DFT results

hexagonal Y-Pd-In-Al compound Y$_3$PdIn$_2$Al$_3$(10$\bar{1}$0) surface (P$\bar{6}$2m), d$_{slab}$ = 6.2 Å / vdW-DF3-opt2 (remark: doubtful: it includes the strain energy of another functional's geometry) / surface energy per unit area 1.37 J m-2
tetragonal Fe-Co-Pt compound Fe$_2$Co$_3$Pt$_5$(110) surface (P4/mmm), d$_{slab}$ = 7.6 Å / GGA-PBEsol / surface energy per unit area 2.54 J m-2
GaAlAsSb (Cm), (010) surface, 10.6 Å film / HSE03 (remark: doubtful: it includes the strain energy of another functional's geometry) / surface energy per unit area 0.39 J m-2
Ti-In compound Ti$_5$In, (010)-cut slab, thickness ≈ 12 Å / GGA-PBEsol / work function φ 4.11 eV
ScCoZn (P31m), Pt substituting for Co (next to 6 Sc and 3 Zn), 1 in 9 / r2SCAN meta-GGA / energy of substitution -2.38 eV
CaMg2MnSe4 (Fmmm), neutral Mg vacancy, 32-atom cell / DFT-LDA (remark: doubtful: the moment doesn't fit the electron count, so bands are partly filled on this k-mesh) / total magnetization of the cell 1.873 μB / maximum local spin moment 4.551 μB
zinc aluminate spinel (Fd$\bar{3}$m), Pt-on-Al substitution, sublattice concentration 1/8 / HSE06 hybrid DFT / calculated widest gap in the density of states around E$_F$ 2.209 eV / calculated energy gap between occupied and unoccupied states 2.209 eV / total magnetization of the cell 1 μB / maximum local spin moment 0.560 μB
rhombohedral yttrium gallium selenide (Y$_2$Ga$_2$Se) (R$\bar{3}$m), Te-on-Se substitution, sublattice concentration 1/7 / r2SCAN+SOC (remark: doubtful: it includes the strain energy of another functional's geometry) / energy of substitution 1.03 eV
tetragonal calcium copper oxide (CaCu$_2$O$_4$) (I4$_1$/a), Au-on-Cu substitution, sublattice concentration 1/8 / HSE12 / calculated widest gap in the density of states around E$_F$ 2.578 eV / calculated energy gap between occupied and unoccupied states 2.578 eV
orthorhombic InS (Pnnm), Cr substituting for In, 1 in 16 / DD-RSH-CAM / total magnetization of the cell 3 μB / maximum local spin moment 3.042 μB
hexagonal Pd-Ni compound PdNi$_5$(11$\bar{2}$0) surface (P$\bar{6}$m2), d$_{slab}$ = 7.6 Å / vdW-DF-C09 / net magnetization 0.62 μB per atom
HfTaSe2Te2 (P2/m), sheet, 1 layer / r2SCAN+rVV10+SOC / work function φ 4.63 eV
monoclinic ordered ZnSe$_{0.5}$Te$_{0.5}$(010) surface (Cm), d$_{slab}$ = 8.3 Å / HISS (remark: doubtful: it includes the strain energy of another functional's geometry) / surface energy per unit area 0.33 J m-2
MgTe (R-3m), Cd substituting for Mg, 1 in 14 / DFT-LDA / calculated widest gap in the density of states around E$_F$ 1.783 eV / calculated energy gap between occupied and unoccupied states 1.783 eV; vs measured: undoped MgTe (phase not stated): band gap 3.5 eV (approximate)
rhombohedral S2 Sb2 Te1 (R3m) / rVV10 / arithmetic mean of the Voigt and Reuss shear moduli 22.06 GPa / polycrystalline Young's modulus (Hill) 55.85 GPa / elastic constant C$_{11}$ 87.82 GPa / elastic constant C$_{12}$ 27.50 GPa / elastic constant C$_{13}$ 24.85 GPa
monoclinic Sc-Fe compound Sc$_5$Fe(100) surface (C2/m), d$_{slab}$ = 10.2 Å / r2SCAN meta-GGA / mean NN distance 2.746 Å / extent of the slab's atomic coordinates along the surface normal 8.268 Å / minimum interatomic distance 2.607 Å
rhombohedral SrTiO$_3$ (STO) (R$\bar{3}$), (11$\bar{2}$0)-oriented surface, d$_{slab}$ = 5.4 Å / rev-vdW-DF2 (remark: doubtful: it includes the strain energy of another functional's geometry) / surface energy per unit area 0.75 J m-2
tetragonal PbO (lead monoxide) (P4/nmm), Er-on-Pb substitution, sublattice concentration 1/16 / rVV10 (remark: doubtful) / total magnetization of the cell 2.789 μB / maximum local spin moment 2.584 μB
monoclinic yttrium ruthenium lead silicide (YRuPbSi) (P2$_1$/m) / vdW-DF-cx / near-Fermi-level density of states (DOS, window half-width ≈ 0.4 eV) 0.381 states/eV per atom
orthorhombic Ta-W-Mo compound TaW$_3$Mo$_4$(010) surface (Immm), d$_{slab}$ = 8.9 Å / HSE06 hybrid DFT / near-Fermi-level density of states (DOS, window half-width ≈ 0.2 eV) 0.564 states/eV per atom
monoclinic calcium lanthanum copper telluride (CaLaCuTe$_3$) (P2$_1$/m), (001)-oriented surface, d$_{slab}$ = 9.6 Å / GGA-PBEsol / ionization energy 4.53 eV
Ca3SnSe4 (Pm-3m) / PET-MAD-S 1.6 (machine-learned potential) / transverse elastic wave velocity in the polycrystal 2.740 km s⁻¹ / Debye temperature Θ$_D$ from the average sound velocity 303.7 K
rhombohedral lutetium molybdenum tungsten nitride (Lu$_2$MoWN$_6$) (R3) / r2SCAN meta-GGA (remark: doubtful) / hole effective mass m$_h$* harmonically averaged over directions 0.929 m_0
Ca4Fe4P4CN3 (I4mm) / PBEsol+DMFT / calculated band gap 0.00 eV
orthorhombic cesium potassium cadmium fluoride (CsK$_2$CdF$_5$) (Immm), neutral native K interstitial, 36-atom supercell, elemental reference states / DFT-LDA (remark: doubtful: it includes the strain energy of another functional's geometry) / ΔE$_f$ -0.05 eV
tetragonal lanthanum indium oxide (LaInO) (P4/nmm) / HSE06 hybrid DFT / calculated band gap 0.00 eV
SrCu2Si2 (I4/mmm), (100) surface, 4.1 Å film / r2SCAN meta-GGA / calculated band gap 0.00 eV
Ni2Si (Pmmn), (010) surface, 7.5 Å film / HSE06 hybrid DFT / near-Fermi-level density of states (DOS, window half-width ≈ 0.2 eV) 0.322 states/eV per atom
tetragonal Hf-Rh-Cu compound Hf$_4$RhCu (P4/mmm) / DFT-LDA / near-Fermi-level density of states (DOS, window half-width ≈ 0.4 eV) 0.714 states/eV per atom
orthorhombic Sr-Au-Ga-Sn compound SrAuGa$_2$Sn(100) surface (Imm2), d$_{slab}$ = 6.5 Å / mBEEF / calculated band gap 0.00 eV
cubic Cu1 S4 Se4 Zr4(001) surface (F$\bar{4}$3m), d$_{slab}$ = 10.4 Å / r2SCAN meta-GGA / near-Fermi-level density of states (DOS, window half-width ≈ 0.2 eV) 0.303 states/eV per atom
In2AsPS6 (Imm2) / revTPSS (remark: doubtful: it includes the strain energy of another functional's geometry) / mixing energy relative to InPS$_3$ and InAsS$_3$ in the Immm structure 1.523 meV/atom